gaseous RuI(CO)3, name: tricarbonyliodoruthenium; binary-encounter-Bethe (BEB) theory on Hartree-Fock orbitals with an ωB97M-V threshold (remark: not checked against measurements; Hartree-Fock's electronic state may differ from DFT's); electron-impact TICS at 70 eV: 17.5 Å²; electron-impact TICS at 100 eV: 17.2 Å²; electron-impact TICS at 200 eV: 13.9 Å²; electron-impact TICS at 500 eV: 8.40 Å²; electron-impact TICS at 1000 eV: 5.16 Å²
gaseous ICl, name: iodine monochloride; binary-encounter-Bethe (BEB) theory on Hartree-Fock orbitals with an ωB97M-V threshold (remark: not checked against measurements); electron-impact TICS at 70 eV: 8.34 Å²; electron-impact TICS at 100 eV: 7.75 Å²; electron-impact TICS at 200 eV: 5.75 Å²; electron-impact TICS at 500 eV: 3.19 Å²; electron-impact TICS at 1000 eV: 1.89 Å²